{"compound": "a-SiO2 (4.1 Si-CH3/nm²)", "system": "methoxo(methyl)bis(methylcyclopentadienyl)hafnium adsorbed, 1.45 nm² cell", "method": "optB88-vdW//r2SCAN+rVV10", "remark": "not checked against measurements; one patch of a glass that a learned potential made; the slab may have a lower form", "molecular adsorption energy (negative if bound) [eV]": -0.97}
{"compound": "Cu2O(100) with 5.6 bridging OH per nm² (a model of copper's native oxide)", "system": "H2O adsorbed on a full inhibitor layer of butanethiol (bound by BuSH + OH* → C4H9S* + H2O; 5.6 per nm²), 1.43 nm² cell", "method": "rev-vdW-DF2//r2SCAN+rVV10", "remark": "r2SCAN+rVV10 missed its lab check on layers' densities and losses", "molecular adsorption energy (negative if bound) [eV]": -0.12}
{"compound": "bare (100) face of TiN", "system": "tetrakis(dimethylamido)hafnium adsorbed on a full inhibitor layer of butanal (bound by butanal → C4H7O* + ½ H2; 5.6 per nm²), 1.78 nm² cell", "method": "optB88-vdW//r2SCAN+rVV10", "remark": "not checked against measurements", "molecular adsorption energy (negative if bound) [eV]": -0.96}
{"compound": "amorphous HfO2 with 6.7 OH per 100 Å² of surface", "system": "tricarbonyl(1,3-cyclohexadiene)ruthenium adsorbed, 1.19 nm² cell", "method": "HSE06-D3(BJ)//r2SCAN+rVV10", "remark": "not checked against measurements; one patch of a glass that a learned potential made", "molecular adsorption energy (negative if bound) [eV]": -1.26}
{"compound": "amorphous Si3N4 with 4.3 NH2 and 4.3 NH per 100 Å² of surface", "system": "Mo(CO)6 adsorbed on a full inhibitor layer of 2,2,6,6-tetramethyl-3,5-heptanedione (enol) (bound by Hthd + NH2* → C11H19O2* + NH3; 1.7 per nm²), 1.16 nm² cell", "method": "ωB97M-V//r2SCAN+rVV10", "remark": "not checked against measurements; one patch of a glass that a learned potential made; the slab has a lower form", "molecular adsorption energy (negative if bound) [eV]": -0.50}
{"compound": "pristine Ru(0001)", "system": "tricarbonyl(trimethylenemethane)ruthenium adsorbed on a full inhibitor layer of 1,3-dimethylimidazol-2-ylidene (bound by IMe → C5H7N2* + ½ H2; 3.8 per nm²), less one molecule per cell,, 1.57 nm² cell", "method": "r2SCAN+rVV10", "remark": "not checked against measurements; the adsorbed precursor has a lower state, perhaps behind a barrier", "molecular adsorption energy (negative if bound) [eV]": -0.86}
{"compound": "pristine Mo(110)", "system": "MoOCl4 adsorbed on a full inhibitor layer of acetic acid (bound by AcOH → C2H3O* + O* + ½ H2; 3.9 per nm²), less one molecule per cell,, 1.54 nm² cell", "method": "r2SCAN+rVV10", "remark": "not checked against measurements", "molecular adsorption energy (negative if bound) [eV]": -3.86}
{"compound": "pristine W(110)", "system": "tetrakis(dimethylamido)hafnium adsorbed on a full inhibitor layer of benzenethiol (bound by PhSH → C6H5* + S* + ½ H2; 2.0 per nm²), 1.48 nm² cell", "method": "rev-vdW-DF2//r2SCAN+rVV10", "remark": "not checked against measurements", "molecular adsorption energy (negative if bound) [eV]": -0.86}
{"compound": "pristine Cu(111)", "system": "tricarbonyl(trimethylenemethane)ruthenium adsorbed on a full inhibitor layer of trichloro(propyl)silane (bound by Si(nPr)Cl3 → SiC3H7Cl2* + Cl*; 2.0 per nm²), less one molecule per cell,, 1.48 nm² cell", "method": "rev-vdW-DF2//r2SCAN+rVV10", "remark": "not checked against measurements", "molecular adsorption energy (negative if bound) [eV]": -0.57}
{"compound": "amorphous MoO3 with 4.1 OH/nm² (model of the native oxide on Mo)", "system": "tetrakis(dimethylamido)hafnium adsorbed on a full inhibitor layer of ethanol (bound by EtOH + OH* → C2H5O* + H2O; 3.4 per nm²), less one molecule per cell,, 1.46 nm² cell", "method": "optB88-vdW//r2SCAN+rVV10", "remark": "not checked against measurements; a structure isn't fully relaxed; one patch of a glass that a learned potential made", "molecular adsorption energy (negative if bound) [eV]": -2.32}
{"compound": "amorphous Al2O3 with 7.2 OH per 100 Å² of surface", "system": "Mo(CO)6 adsorbed on a full inhibitor layer of (dimethylamino)trimethylsilane (bound by SiMe3(NMe2) + H* → SiC3H9* + C2H7N; 2.7 per nm²), less one molecule per cell,, 1.11 nm² cell", "method": "optB88-vdW//r2SCAN+rVV10", "remark": "not checked against measurements; one patch of a glass that a learned potential made; the slab has a lower form", "molecular adsorption energy (negative if bound) [eV]": -0.86}
{"compound": "wurtzite CoO(0001) with 5.7 bridging OH per nm² (a model of cobalt's native oxide)", "system": "bis(ethylcyclopentadienyl)ruthenium adsorbed, 1.40 nm² cell", "method": "optB88-vdW//r2SCAN+rVV10", "remark": "not checked against measurements; this method nearly closes the oxide's gap", "molecular adsorption energy (negative if bound) [eV]": -1.11}